First-principles data

LuAl3Se6 (P-31m) by r2SCAN+rVV10 => density 4.78 g/cm³, energy above competing phases 33 meV/atom, cohesive energy 4.44 eV/atom
VFeB2 (Pmc2_1) by r²SCAN => density 6.20 g/cm³, energy above competing phases 75 meV/atom, cohesive energy 5.98 eV/atom, states at Fermi level 0.46 per eV per atom